gas-phase reaction PMe3 + H2O → PMe2(OH) + CH4
functional: transition-state theory on r²SCAN-D4//PBE0-D3(BJ)
remark: not checked against measurements; the barrier from the reactants' complex may be much higher
decadic logarithm of the rate per molecule (s⁻¹) at T = 200 °C with 100 Pa of the co-reactant: -27.5
decadic logarithm of the rate per molecule (s⁻¹) at T = 300 °C with 100 Pa of the co-reactant: -22.2
decadic logarithm of the rate per molecule (s⁻¹) at T = 400 °C with 100 Pa of the co-reactant: -18.4